Computed values

r²SCAN+SOC predicts that a neutral titanium vacancy (next to 8 Ti) in Ti5Nb2Au (I4/mmm) (supercell of 32 atoms) has an average DOS within approximately ±0.4 eV of the Fermi level of 1.339 states/eV per atom. r2SCAN meta-GGA gives a (110) slab of FeCoPt4Ni4 (P4mm) (7.5 Å slab) a net magnetization of 1.02 Bohr magnetons per atom. HSE12 predicts that As substituting for Si in Ge3Si (R-3) (1 in 16) has an average DOS within approximately ±0.4 eV of the Fermi level of 0.128 states/eV per atom. r²SCAN+rVV10 gives substitutional selenium in 3R graphite (C) (sublattice concentration 1/50) (remark: doubtful: a reported test of magnetic order or of stability may not show what is said of it) a substitution energy of 5.61 eV. BEEF-vdW predicts that the (001) surface of ScNiGa2 (Cmcm) (12.8 Å film) has a calculated VBM–CBM gap of 0.00 eV. MACE-MPA-0 (machine-learned potential) predicts that Cu3InP2O8 (C2/m) has a formation energy per atom of -1.59 eV atom⁻¹. PET-OMat-S (machine-learned potential) predicts that Fe2Ge (P-62m) (remark: without LO-TO splitting) has a highest phonon wavenumber at q = 0 (without LO–TO splitting) of 296 1/cm. HSE06 hybrid DFT predicts that a (110) slab of VPd2Au2 (I4/mmm) (5.9 Å slab) (remark: doubtful: it includes the strain energy of another functional's geometry) has a surface energy σ of 1.45 J/m^2. r²SCAN+rVV10 predicts that Hf3Co2CuAu2 (Ama2) (remark: doubtful: it includes the strain energy of another functional's geometry) has a mixing enthalpy with respect to P-62m Hf3Co2Au3 and P-62m Hf3Co2Cu3 of -9.466 meV per atom. r2SCAN meta-GGA predicts that ZrTiPd (P4/mmm) has a formation energy per atom of -0.46 eV atom⁻¹. GGA-PBEsol gives palladium on the iridium site (12-fold site) in Hf3Ir5B2 (P4/mbm) (10% Pd doping) an average DOS within approximately ±0.4 eV of the Fermi level of 0.397 states/eV per atom. r²SCAN+rVV10 gives a neutral selenium vacancy (site 3 of 3) in WMo3Se3Te5 (P1) (supercell of 24 atoms) an avg. 1NN radial relaxation around the defect (+ outward, − inward) of -0.096 Å and a maximum host-atom displacement of 0.148 Å. PBEsol+DMFT gives the (100) surface of YMoO3 (Pnma) (5.9 Å film) (remark: not the ground state; doubtful: the cell's symmetry or starting geometry may have kept it from a lower structure) a largest screened d-shell local moment in the paramagnetic phase of 0.978 μB and a maximum instantaneous local moment of a d shell of 1.799 μB. rev-vdW-DF2 predicts that ZrSn3S8 (Cm) has a formation energy per atom of -0.78 eV atom⁻¹. r2SCAN meta-GGA gives Ca6SeTe4S (C2/m) a bulk modulus of 44 GPa. HSE06 hybrid DFT predicts that Cs6BiSbTe6 (R3m) has an average volume per atom of 50.1 Å^3/atom. r2SCAN meta-GGA gives Pt5In3 (Pbam) a volumetric mass density of 16.21 g/cm^3, an average nearest-neighbor distance of 2.771 Å, a unit-cell parameter a of 5.737 Å, a b of 11.41 Å, a c of 4.131 Å and an average distance between In and its 12 nearest neighbours of 2.895 Å. r²SCAN+SOC gives a (010) slab of Mg3Ga2Al (Ibam) (14.2 Å slab) (remark: doubtful) an average DOS within approximately ±0.2 eV of the Fermi level of 0.291 states/eV per atom. r2SCAN meta-GGA predicts that Ga4Bi3SbS8 (R-3m) has a volumetric mass density of 5.722 g/cm^3, an average nearest-neighbor distance of 2.836 Å, a unit-cell parameter a of 8.084 Å, a c of 19.75 Å, an average distance between Bi and its 6 nearest neighbours of 2.851 Å and an average distance between Sb and its 6 nearest neighbours of 2.805 Å. GGA-PBEsol predicts that a (001) slab of IrAl2 (Cmcm) (23.1 Å slab) has a surface energy σ of 1.92 J/m^2. r2SCAN meta-GGA gives Ni2GaS3 (Cc) a unit-cell parameter a of 6.338 Å, a b of 10.89 Å, a c of 6.267 Å, a volumetric mass density of 4.622 g/cm^3, an average nearest-neighbor distance of 2.199 Å and a lattice angle β of the conventional cell of 109.7 °. r2SCAN meta-GGA gives a (001) slab of NbNi2 (I4/mmm) (3.9 Å slab) an average DOS within approximately ±0.2 eV of the Fermi level of 1.347 states/eV per atom. optB88-vdW gives a neutral zirconium vacancy in ZrRhNiIn (F-43m) (relative to the pure elements, supercell of 32 atoms) (remark: doubtful: it includes the strain energy of another functional's geometry) a formation enthalpy of 3.02 eV. GGA-PBEsol gives vanadium on the zinc site (site 3 of 8) in ZnS (P3m1) (sublattice concentration 1/24) a M_tot per cell of 3 μB and a highest spin magnetic moment among all atomic sites of 2.229 μB.